First-principles data

With r²SCAN, we obtain for Hf₂ZnAl₃ in R3̄m, no. 166 a compression modulus of 128 GPa.